Hf₀.₅Zr₀.₅O₂ in the polar orthorhombic Pca2_1 phase ((111)-oriented film, ε = +1% (biaxial), one Hf₁₆Zr₁₆O₆₄ special quasirandom structure, monodomain, x1 along the long cell axis, x3 along P referenced to fluorite) was studied in r²SCAN+rVV10, where its clamped-ion term e33^(0) equals 0.64 C/m², its e33 (internal-strain contribution) equals -2.08 C/m² and its clamped-ion component C33 of the elastic tensor equals 429 GPa.

substitutional N on the O site in amorphous In-Zn-O (In:Zn = 1:3) (charge -1, as a nitride ion, with N bonded to Zn at 1.91 Å, Zn at 1.93 Å, Zn at 1.93 Å, Zn at 1.96 Å) was studied in DFT-r2SCAN (remark: a learned potential made the glass), where its ω_max of the defect (harmonic, host fixed) equals 596 cm-1 and its net Bader charge of that nitrogen atom equals -1.50 e.